Calculated properties

We ran rev-vdW-DF2 on HfI2(ads) → HfI(ads) + I(ads) on HfN(100) with mixed Hf/N termination (remark: the saddle has no imaginary mode on a rigid slab) and found that its length of the breaking Hf-I bond in the transition state is 4.31 angstrom, its q_ads(TS), net Bader charge is -0.58 e and its ZPVE correction to the forward barrier height is -0.01 eV.